## CrLaO3 (Pnma)
r2SCAN results
energy gain ΔE of the lowest spin order identified, collinear or noncollinear, vs. the candidate's own order: 0.0 meV per magnetic atom
energy gain of noncollinear order at fixed geometry: 0.0 meV per magnetic atom
noncollinear (NCL) energy gain ΔE vs. the lowest collinear (CL) state: 0.0 meV per magnetic atom
energy gain of noncoplanar order over the lowest coplanar or collinear state: 0.0 meV per magnetic atom
stabilization energy of the lowest collinear or noncollinear state relative to the ferromagnet: 79.5 meV per magnetic atom
μ₀M (noncollinearity allowed): 0.00 T

## FeLi2KO3 (Cmcm)
r2SCAN+U results
energy gain ΔE of the lowest spin order identified, collinear or noncollinear, vs. the candidate's own order: 0.0 meV per magnetic atom
energy gain of noncollinear order at fixed geometry: 0.0 meV per magnetic atom
noncollinear (NCL) energy gain ΔE vs. the lowest collinear (CL) state: 0.0 meV per magnetic atom
energy gain of noncoplanar order over the lowest coplanar or collinear state: 0.0 meV per magnetic atom
stabilization energy of the lowest collinear or noncollinear state relative to the ferromagnet: 157 meV per magnetic atom
μ₀M (noncollinearity allowed): 0.00 T